Computed values

rhombohedral NaZnSH (R3̄m, #166) | DFT-PBEsol | lowest optical phonon at the zone centre (negative if imaginary): 60.18 cm⁻¹ | mean electronic relative permittivity: 4.592 | long-wavelength refractive index (mean over directions): 2.143 | birefringence (extraordinary less ordinary index): -0.196
monoclinic Na₂CaHfTe₄ (P2/m, #10), at 8 GPa | PET-MAD-S 1.6 (machine-learned potential) | lowest optical phonon at the zone centre (negative if imaginary): 44.15 cm⁻¹
cubic BaSr₃O₄ (Pm3̄m, #221), biaxially strained by -2% in the (001) plane | DFT-HSE06 | lowest optical phonon at the zone centre (negative if imaginary): 35.24 cm⁻¹
tetragonal PdNi₂Al (P4/mmm, #123) | PET-OMat-S (machine-learned potential) | lowest optical phonon at the zone centre (negative if imaginary): 145.8 cm⁻¹
monoclinic HfTa₄ (C2/m, #12) | DFT-HSE06 | lowest optical phonon at the zone centre (negative if imaginary): -33.81 cm⁻¹
orthorhombic ZrVNiSi₃ (Amm2, #38) | DFT-PBEsol | lowest optical phonon at the zone centre (negative if imaginary): 117.0 cm⁻¹
orthorhombic FeB (Cmcm, #63), strained +6.75% in shear between [100] and [001] | HSE12s (remark: doubtful) | lowest optical phonon at the zone centre (negative if imaginary): -249.7 cm⁻¹
InGa2Al3As4Sb2 (Cm), -1.5% uniaxial strain along [100] | DFT-PBEsol | lowest optical phonon at the zone centre (negative if imaginary): 37.80 cm⁻¹
SrRuCoAs2 (I-4m2) | DFT-HSE06 | lowest optical phonon at the zone centre (negative if imaginary): 104.1 cm⁻¹
B11 TiAg (P4/nmm, #129) | DFT-r2SCAN | lowest optical phonon at the zone centre (negative if imaginary): 92.41 cm⁻¹
monoclinic Na₂YBiTe₃Se (Pm, #6), biaxially strained by +1% in the (010) plane | DFT-PBEsol | lowest optical phonon at the zone centre (negative if imaginary): 41.43 cm⁻¹ | mean electronic relative permittivity: 9.475 | long-wavelength refractive index (mean over directions): 3.078
trigonal In₂Al₂PAs₃ (P3m1, #156), biaxially strained by -2.4% in the (101̄0) plane | DFT-HSE06 | lowest optical phonon at the zone centre (negative if imaginary): 40.70 cm⁻¹
cubic MgY₃C (Pm3̄m, #221), [110] axis strained uniaxially by +3% | HISS+SOC | lowest optical phonon at the zone centre (negative if imaginary): 99.10 cm⁻¹
Li2AgBiBr6 (R3), +1% biaxial strain in the (0001) plane | DFT-r2SCAN | lowest optical phonon at the zone centre (negative if imaginary): 38.56 cm⁻¹ | mean electronic relative permittivity: 4.373 | long-wavelength refractive index (mean over directions): 2.091 | birefringence (extraordinary less ordinary index): -0.008
GaB4N4Sb (Imm2) | DFT-r2SCAN | lowest optical phonon at the zone centre (negative if imaginary): -75.62 cm⁻¹
orthorhombic Zr₂Ti₃VO₂ (Imm2, #44), [010] axis strained uniaxially by -1.2% | PET-MAD-S 1.6 (machine-learned potential) | lowest optical phonon at the zone centre (negative if imaginary): 113.9 cm⁻¹
Nb2Ru (P-3m1), at 2 GPa | DFT-HSE06 | lowest optical phonon at the zone centre (negative if imaginary): 186.3 cm⁻¹
BaSrSb2O4Cl2 (Amm2) | DFT-HSE06 | lowest optical phonon at the zone centre (negative if imaginary): 82.01 cm⁻¹
monoclinic MgZn₄O₅ (C2/m, #12) | DFT-r2SCAN | lowest optical phonon at the zone centre (negative if imaginary): 126.9 cm⁻¹ | mean lattice thermal conductivity at 300 K: 8.142 W/(m K) | mean lattice thermal conductivity at 300 K with a single isotope of each element: 8.217 W/(m K)
NaLiSe (F-43m) | PET-OMat-S (machine-learned potential) | lowest optical phonon at the zone centre (negative if imaginary): 183.8 cm⁻¹
rhombohedral BaCdS₂O₈ (R3̄, #148) | MACE-MPA-0 (machine-learned potential) | lowest optical phonon at the zone centre (negative if imaginary): 67.66 cm⁻¹
tetragonal AuInS₂ (P4̄m2, #115) | DFT (LDA) | lowest optical phonon at the zone centre (negative if imaginary): -27.13 cm⁻¹
tetragonal GaAl₂N₃ (I4/mmm, #139), biaxially strained by -2.4% in the (001) plane | DFT-PBEsol | lowest optical phonon at the zone centre (negative if imaginary): 208.5 cm⁻¹ | mean lattice thermal conductivity at 300 K: 31.78 W/(m K) | lattice thermal conductivity across the c axis at 300 K: 37.19 W/(m K) | mean lattice thermal conductivity at 300 K with a single isotope of each element: 32.02 W/(m K)
SrEuPt2Ge6 (Amm2) | PET-OMat-S (machine-learned potential) | lowest optical phonon at the zone centre (negative if imaginary): 63.20 cm⁻¹
orthorhombic CuIr₃ (Cmmm, #65) | DFT-PBEsol | lowest optical phonon at the zone centre (negative if imaginary): 59.24 cm⁻¹ | electron-phonon coupling constant λ: 0.794 | electrons' mean free path at 300 K: 2.923 nm
TiPdCuAu (I-4m2) | SevenNet-0 (machine-learned potential) | lowest optical phonon at the zone centre (negative if imaginary): 96.11 cm⁻¹
orthorhombic CdZnSeTe (I2₁2₁2₁, #24) | Stillinger-Weber (force field) | lowest optical phonon at the zone centre (negative if imaginary): 90.78 cm⁻¹
CdLuAsS (R3m), on the lattice of CdInAsS | DFT-PBEsol | lowest optical phonon at the zone centre (negative if imaginary): 19.03 cm⁻¹
tetragonal Cu₂ZnGeTe₄ (I4̄, #82), [100] axis strained uniaxially by -1% | SevenNet-l3i5 (machine-learned potential) | lowest optical phonon at the zone centre (negative if imaginary): 50.86 cm⁻¹
tetragonal TaVMoRu (P4mm, #99), biaxially strained by +1% in the (100) plane | PET-MAD-S 1.6 (machine-learned potential) | lowest optical phonon at the zone centre (negative if imaginary): 122.2 cm⁻¹
tetragonal V₃Cr (P4/mmm, #123) | DFT-r2SCAN | lowest optical phonon at the zone centre (negative if imaginary): 141.7 cm⁻¹
Y4OS3 (Cmmm) | DFT-PBEsol | lowest optical phonon at the zone centre (negative if imaginary): 102.6 cm⁻¹ | electron-phonon coupling constant λ: 0.592 | electrons' mean free path at 300 K: 3.978 nm